Computed values

CaSnSb2O8 (C2/m), on the lattice of SrSnSb2O8; HSE06 hybrid DFT; calculated min. direct gap: 3.097 eV
CuInSi2O6 (R3); evGW0@r2SCAN; calculated min. direct gap: 2.550 eV